Computed values

ScAuSi (#187), element: Au by PBEsol, harmonic → single-axis r.m.s. vibration amplitude of gold at 298 K calculated with the PBEsol functional 0.074 Å